Compound, Symmetry, Method, "Computed direct gap Eg,dir with spin-orbit coupling included [eV]"
Tl2CeCl6, P2_1/c, r2SCAN+rVV10, 1.32